With rev-vdW-DF2, we obtain for the reaction Ru(cyclo[C(CH(CH3)2)CHCHC(CH2)CHCH])* → Ru* + cyclo[C(CH(CH3)2)CHCHC(CH2)CHCH]* on Ru(0001) a length of the breaking Ru-C bond in the transition state of 2.15 Å, a modulus of the imaginary harmonic frequency of the transition structure on a rigid slab of 66 cm-1, a q_ads(TS), net Bader charge of -0.49 e and a ZPE correction to E_a,fwd of -0.03 eV.